DFT results

Within PBEsol, Sc2Te3(100) (Fddd, No. 70) (8.1 Å thick) is found to have a specific surface energy of 0.73 J m⁻². Cu3Si(111) (Pm-3m, No. 221) (10.4 Å thick) was studied in WC (remark: doubtful: it includes the strain energy of another functional's geometry), where its specific surface energy equals 1.56 J m⁻². Within PET-OMAD-S (machine-learned potential), Al2Zn4Sc3(010) (C2/m, No. 12) (4.3 Å thick) (remark: doubtful: the cells may differ in a second way, such as a distortion that only some of them made, so their differences needn't come from the stated change) is found to have a specific surface energy of 1.40 J m⁻². Au3Co2Ti3(10-10) (P-62m, No. 189) (11.8 Å thick) was studied in LDA (remark: doubtful: it includes the strain energy of another functional's geometry), where its specific surface energy equals 2.68 J m⁻². The (10-10) surface of CoMoP2 (P63/mmc) (14.2 Å film) was studied in WC (remark: doubtful: it includes the strain energy of another functional's geometry), where its specific surface energy equals 2.27 J m⁻². The (001) surface of Au6CuIn2 (P42/mnm) (8.0 Å film) was studied in r2SCAN, where its specific surface energy equals 1.01 J m⁻². Pb2O3(001) (Pnma, No. 62) (11.7 Å thick) was studied in r²SCAN+rVV10 (remark: doubtful: the cells may differ in a second way, such as a distortion that only some of them made, so their differences needn't come from the stated change), where its specific surface energy equals 0.88 J m⁻². Within HSE06, NiZrSi2(001) (Cmcm, No. 63) (5.7 Å thick) (remark: doubtful: it includes the strain energy of another functional's geometry) is found to have a specific surface energy of 1.73 J m⁻². Within SevenNet-0 (machine-learned potential), the (11-20) surface of Cd2Hg3S2Te3 (R3m) (6.6 Å film) is found to have a specific surface energy of 0.13 J m⁻². Within HISS, the (010) surface of SbGaS2Te (Cc) (13.9 Å film) (remark: doubtful: it includes the strain energy of another functional's geometry) is found to have a specific surface energy of 0.05 J m⁻². Within PBEsol, TiAlSiN(10-10) (P6_3mc, No. 186) (7.4 Å thick) (remark: doubtful: the cells may differ in a second way, such as a distortion that only some of them made, so their differences needn't come from the stated change) is found to have a specific surface energy of 1.44 J m⁻². Within r²SCAN+SOC, the (110) surface of CaTi2Ir3 (P4/mmm) (8.6 Å film) (remark: doubtful: it includes the strain energy of another functional's geometry) is found to have a specific surface energy of 1.86 J m⁻².